{"formula": "intermediate in the gas-phase ligand-exchange reaction SnCl2 + SiF4 → SnClF + SiClF3", "case": "S = 0, new bonds formed and old bonds not yet broken", "xc": "ωB97X-D3(BJ)", "r(Si–Cl) for the bond made in the reaction [Å]": 2.20, "Si-Cl MBO (bond formed on reaction)": 0.81}
{"formula": "w-aluminium nitride", "case": "Mg–Y defect pair (Mg_{Al}–Y_{Al}), charge +1, spin 1, about C1 symmetry, nucleus: Y with 5 N at 2.14 to 2.83 Å, part of the defect, 2.19 Å from the atom with the most spin", "xc": "hybrid DFT (HSE06)", "remark": "the isotropic part lacks core polarization", "smallest-magnitude principal value of the ⁸⁹Y hyperfine tensor [MHz]": -3.62, "⁸⁹Y hyperfine A-tensor eigenvalue of second-largest magnitude [MHz]": -3.87, "⁸⁹Y principal hyperfine coupling constant (largest in magnitude) [MHz]": -25.5}
{"formula": "nitrogen substituting for oxygen together with added hydrogen near the amorphous SiO2/amorphous InGaZnO4 interface", "case": "1.3 Å from interface 1 on the amorphous InGaZnO4 side", "xc": "hybrid DFT (HSE06)", "remark": "one site in one model; the passivant doesn't stay bonded at the defect; this method missed its lab check", "isotropic N-14 hyperfine coupling constant of the atom with the largest spin density, charge state +5 [MHz]": 41.7}
{"formula": "reaction Ru(dmpd)2* + O* → Ru(CH3C(CH2)CC(CH2)CH3)(dmpd)* + OH* on Ru(10-11)", "case": "dmpd: 2,4-dimethylpentadienyl", "xc": "harmonic transition-state theory on rev-vdW-DF2", "remark": "this method missed its lab check on barriers", "log10 k_fwd (s⁻¹ per site, unit coverages) at 200 °C": 5.0, "log10 k_fwd (s⁻¹ per site, unit coverages) at 300 °C": 6.5, "log10 k_fwd (s⁻¹ per site, unit coverages) at 400 °C": 7.5}
{"formula": "the reaction Rh(hfac)(CO)2* → Rh(hfac)(CO)* + CO* on Rh(111) precovered with 10.2 Si per nm²", "case": "1.57 nm² cell, hfac: hexafluoroacetylacetonate", "xc": "RPBE//rev-vdW-DF2", "remark": "the barrier may be too high, as the path starts above the reactants' lowest state", "apparent activation energy relative to the gas-phase reactant [eV]": -0.32}
{"formula": "amorphous In-Ga-Zn-O (In:Ga:Zn = 1:1:2)", "case": "metal with a share of the trapped electrons at an O vacancy (charge 0)", "xc": "LAK ΔSCF on r2SCAN geometries", "remark": "not checked against measurements; a learned potential made the glass; some sites may ionize in a larger cell; some sites aren't minima in HSE06; some sites include a lasting rearrangement of the glass", "ΔEB(In 3d) relative to the In average in the defect-free film (mean of 17 sites where the atom is In) [eV]": -0.28, "In 3d CLS (min. of 17 In sites, site BE minus average In BE in the defect-free film) [eV]": -0.82, "maximum ΔEB(In 3d) over 17 In-occupied sites, referenced to the mean for In in the defect-free film [eV]": -0.03, "1σ scatter in ΔEB(In 3d) over 17 sites where the atom is In [eV]": 0.21, "average In 3d chemical shift for indium bonded to 4 O (12 sites, relative to the mean indium binding energy in the defect-free film) [eV]": -0.29, "average In 3d chemical shift for indium bonded to 5 O (3 sites, relative to the mean indium binding energy in the defect-free film) [eV]": -0.18}
{"formula": "gaseous InMe2(SiH3)", "case": "name: dimethyl(silyl)indium", "xc": "G0W0@ωB97X-D3(BJ)//ωB97X-D3(BJ)", "remark": "not checked against measurements", "ionisation energy of occupied level 2, counted from the highest, degenerate levels grouped [eV]": 9.4, "ionisation energy of occupied level 3, counted from the highest, degenerate levels grouped [eV]": 12.3, "ionisation energy of occupied level 4, counted from the highest, degenerate levels grouped [eV]": 13.0, "ionisation energy of occupied level 5, counted from the highest, degenerate levels grouped [eV]": 13.7, "ionisation energy of occupied level 6, counted from the highest, degenerate levels grouped [eV]": 17.5, "ionisation energy of occupied level 7, counted from the highest, degenerate levels grouped [eV]": 21.5}
{"formula": "amorphous In-Ga-Zn-O (In:Ga:Zn = 2:1:2)", "case": "O atom (of a hydroxyl; neighbours Zn at 2.03 Å (which has 5 O), Zn at 2.20 Å (4 O), In at 2.28 Å (5 O); H at 0.968 Å; 0.97 Å from the defect) at interstitial H (charge +1; as a hydroxyl; nearest metals Zn at 2.5 Å, Zn at 2.6 Å, In at 2.8 Å, In at 2.8 Å and In at 3.2 Å)", "xc": "HSE06 ΔSCF on r2SCAN geometries", "remark": "a learned potential made the glass; includes a lasting rearrangement of the glass; without the cell's charged background, about 0.2 eV higher per unit of positive charge", "ΔBE(O 1s) relative to the O mean in the defect-free film [eV]": 1.31}